PET-OMat-S (machine-learned potential) gives Ta-site Bi in cubic pyrochlore Ca2Ta2O7 (1 out of 8) a substitution energy of 7.63 eV.
HSE predicts that Mg-site Bi in α-PbO2-type MgF2 (1 out of 8) has a substitution energy of 7.48 eV.
HSE predicts that Nb-site Hf in NbW2Ge2Si4 [Fmm2] (1 out of 4) (remark: doubtful) has a substitution energy of 0.45 eV.
r²SCAN-L predicts that Sc-site W in Sc4Ir7Ge6 [Im-3m] (1 out of 8) (remark: doubtful: it includes the strain energy of another functional's geometry) has a substitution energy of 4.17 eV.